First-principles data

With HSE06 on r2SCAN geometries, we obtain for an O atom (bonded to 2 In and 2 Zn; 3.49 Å from the defect) at interstitial H (charge +1; as a hydroxyl; nearest metals Ga at 2.5 Å, In at 2.5 Å, In at 2.6 Å, Ga at 2.7 Å and In at 2.8 Å) in amorphous In-Ga-Zn oxide (In:Ga:Zn = 4:2:3) (remark: such values missed their lab check; a learned potential made the glass) a C_Q(¹⁷O) of 3.29 MHz.

With r²SCAN, we obtain for an O atom (bonded to 2 In and 1 Ga; 2.19 Å from the defect) at an O vacancy (charge 0; the missing O was bonded to 1 In and 2 Ga; nearest metals Ga at 1.7 Å, In at 2.0 Å, Ga at 2.1 Å, Ga at 3.0 Å and Zn at 3.3 Å) in InGaZnO4 (amorphous, quench rate = 270 K/ps) (remark: such values missed their lab check; a learned potential made the glass) a C_Q(¹⁷O) of 4.05 MHz and a η (EFG) of 0.67.

With r²SCAN, we obtain for an O atom (bonded to 2 In and 2 Zn; 2.81 Å from the defect) at an O vacancy holding two H (charge +2; as one H on metal and a hydroxyl; the missing O was bonded to 2 In and 2 Zn; nearest metals Zn at 1.8 Å, Zn at 2.3 Å, In at 2.5 Å, In at 2.6 Å and Zn at 2.8 Å) in indium zinc oxide (amorphous, 1 In per 3 Zn) (remark: such values missed their lab check; a learned potential made the glass; the sign means little, as η is near 1) a C_Q(¹⁷O) of -3.43 MHz and a η (EFG) of 0.97.

With r2SCAN with semicore states, we obtain for an O atom (bonded to 1 In and 2 Ga at 1.90 to 2.14 Å) in amorphous In-Ga oxide (In:Ga = 1:5) (defect-free, quenched sample 1) (remark: such values missed their lab check; a learned potential made the glass) a C_Q(¹⁷O) of 4.10 MHz.

Calculations on an O atom (bonded to 2 In and 1 Ga; 3.62 Å from the defect) at an O vacancy (charge +2; the missing O was bonded to 1 In, 1 Ga and 1 Zn; nearest metals In at 2.8 Å, Zn at 2.9 Å, Ga at 3.1 Å, In at 3.3 Å and Ga at 3.5 Å) in amorphous oxide with a metal composition of In:Ga:Zn = 2:3:1 with HSE06 on r2SCAN geometries (remark: such values missed their lab check; a learned potential made the glass; includes a lasting rearrangement of the glass) yield a C_Q(¹⁷O) of 5.41 MHz.

With LAK on r2SCAN geometries, we obtain for an O atom (bonded to 1 In and 2 Ga; 2.47 Å from the defect) at interstitial H (charge -1; as H on metal; nearest metals In at 1.9 Å, In at 1.9 Å, Ga at 2.7 Å, Ga at 2.8 Å and Ga at 3.3 Å) in amorphous In-Ga oxide (In:Ga = 1:2) (remark: such values missed their lab check; a learned potential made the glass; usually not the lowest form at this charge) a C_Q(¹⁷O) of 5.10 MHz.

Calculations on an O atom (bonded to 1 In, 1 Ga and 1 Zn at 1.82 to 2.14 Å) in amorphous oxide with a metal composition of In:Ga:Zn = 2:1:1 (defect-free, quenched sample 5) with r2SCAN with semicore states (remark: such values missed their lab check; a learned potential made the glass) yield a C_Q(¹⁷O) of 4.43 MHz.

With HSE06 on r2SCAN geometries, we obtain for an O atom (bonded to 3 In at 2.06 to 2.12 Å) in indium zinc oxide (amorphous, 2 In per 1 Zn) (defect-free, quenched sample 2) (remark: such values missed their lab check; a learned potential made the glass) a C_Q(¹⁷O) of 4.14 MHz.

With r2SCAN with semicore states, we obtain for an O atom (bonded to 3 Ga at 1.86 to 1.90 Å) in glassy Ga2O3 (defect-free, quenched sample 1) (remark: such values missed their lab check; a learned potential made the glass) a C_Q(¹⁷O) of 6.43 MHz.

Calculations on an O atom (bonded to 3 In and 1 Ga at 2.08 to 2.16 Å) in indium gallium oxide (amorphous, 1 In per 1 Ga) (defect-free, quenched sample 2) with HSE06 on r2SCAN geometries (remark: such values missed their lab check; a learned potential made the glass) yield a C_Q(¹⁷O) of 2.29 MHz.

Calculations on an O atom (bonded to 3 In; 1.84 Å from the defect) at interstitial H (charge +1; as a hydroxyl; nearest metals In at 2.7 Å, In at 2.7 Å, In at 2.8 Å, In at 3.1 Å and In at 3.3 Å) in glassy In2O3 with LAK on r2SCAN geometries (remark: such values missed their lab check; a learned potential made the glass; includes a lasting rearrangement of the glass) yield a C_Q(¹⁷O) of -3.86 MHz.

Calculations on an O atom (bonded to 3 Ga; 2.95 Å from the defect) at interstitial H (charge +1; as a hydroxyl; nearest metals Zn at 2.4 Å, Ga at 2.5 Å, Zn at 2.6 Å, Zn at 2.8 Å and Zn at 2.9 Å) in amorphous oxide with a metal composition of In:Ga:Zn = 1:3:6 with r²SCAN (remark: such values missed their lab check; a learned potential made the glass) yield a C_Q(¹⁷O) of 5.53 MHz and a η (EFG) of 0.24.

With LAK on r2SCAN geometries, we obtain for an O atom (neighbours Ga at 1.89 Å (which has 3 O), Zn at 1.98 Å (4 O), Zn at 2.06 Å (5 O), Zn at 2.08 Å (5 O); 2.72 Å from the defect) at an O vacancy (charge 0; the missing O was bonded to 3 Ga; nearest metals Ga at 1.4 Å, Ga at 1.6 Å, Ga at 3.3 Å, Zn at 3.3 Å and Zn at 3.3 Å) in amorphous In-Ga-Zn oxide (In:Ga:Zn = 1:3:2) (remark: such values missed their lab check; a learned potential made the glass) a C_Q(¹⁷O) of 3.06 MHz and a η (EFG) of 0.21.

With LAK on r2SCAN geometries, we obtain for an O atom (bonded to 1 In, 2 Ga and 1 Zn; 2.94 Å from the defect) at an O vacancy holding one H (charge -1; as H on metal; the missing O was bonded to 2 In, 1 Ga and 1 Zn; nearest metals Ga at 1.9 Å, Zn at 1.9 Å, In at 2.1 Å, In at 2.3 Å and In at 3.7 Å) in amorphous oxide with a metal composition of In:Ga:Zn = 3:1:2 (remark: such values missed their lab check; a learned potential made the glass; metals trap two of the electrons, and in HSE06 such forms are almost never as stable as charge +1; the sign means little, as η is near 1) a C_Q(¹⁷O) of -2.28 MHz.

Calculations on an O atom (bonded to 3 In; 3.02 Å from the defect) at interstitial H (charge -1; as a hydroxyl; nearest metals In at 2.4 Å, Zn at 2.5 Å, In at 2.5 Å, In at 2.8 Å and In at 2.9 Å) in amorphous oxide with a metal composition of In:Ga:Zn = 4:1:1 with LAK on r2SCAN geometries (remark: such values missed their lab check; a learned potential made the glass; metals trap two of the electrons, and in HSE06 such forms are almost never as stable as charge +1; includes a lasting rearrangement of the glass) yield a C_Q(¹⁷O) of 2.84 MHz.

Calculations on an O atom (bonded to 1 Ga and 2 Zn at 1.83 to 1.93 Å) in amorphous oxide with a metal composition of In:Ga:Zn = 2:2:1 (defect-free, quenched sample 7) with r2SCAN with semicore states (remark: such values missed their lab check; a learned potential made the glass) yield a C_Q(¹⁷O) of 4.73 MHz.

Calculations on an O atom (bonded to 4 In; 2.88 Å from the defect) at interstitial H (charge +1; as a hydroxyl; nearest metals In at 2.6 Å, In at 2.7 Å, In at 2.8 Å, Ga at 3.0 Å and In at 3.2 Å) in amorphous In-Ga-Zn oxide (In:Ga:Zn = 10:1:1) with HSE06 on r2SCAN geometries (remark: such values missed their lab check; a learned potential made the glass) yield a C_Q(¹⁷O) of 3.38 MHz.

With r²SCAN, we obtain for an O atom (bonded to 2 In and 2 Zn; 3.86 Å from the defect) at interstitial H (charge +1; as a hydroxyl; nearest metals Zn at 2.4 Å, In at 2.5 Å, In at 2.8 Å, In at 3.0 Å and In at 3.1 Å) in amorphous oxide with a metal composition of In:Ga:Zn = 5:1:3 (remark: such values missed their lab check; a learned potential made the glass) a C_Q(¹⁷O) of -1.28 MHz and a η (EFG) of 0.77.

Calculations on an O atom (bonded to 3 In; 2.91 Å from the defect) at an O vacancy holding two H (charge +2; as one H on metal and a hydroxyl; the missing O was bonded to 3 In and 1 Ga; nearest metals Ga at 1.8 Å, In at 2.3 Å, In at 2.5 Å, In at 2.5 Å and Ga at 3.6 Å) in amorphous oxide with a metal composition of In:Ga:Zn = 2:1:2 with HSE06 on r2SCAN geometries (remark: such values missed their lab check; a learned potential made the glass) yield a C_Q(¹⁷O) of 5.28 MHz.

Calculations on an O atom (bonded to 4 Zn; 2.49 Å from the defect) at an O vacancy holding two H (charge +2; as one H on metal and a hydroxyl; the missing O was bonded to 1 In and 3 Zn; nearest metals Zn at 2.0 Å, Zn at 2.0 Å, In at 2.1 Å, Zn at 2.4 Å and Zn at 3.6 Å) in amorphous oxide with a metal composition of In:Ga:Zn = 1:1:2 with HSE06 on r2SCAN geometries (remark: such values missed their lab check; a learned potential made the glass) yield a C_Q(¹⁷O) of 1.79 MHz.